Calculated properties

LDA gives GaZn₂Au₆Hf₃ in Immm a computed band gap of 0.00 eV.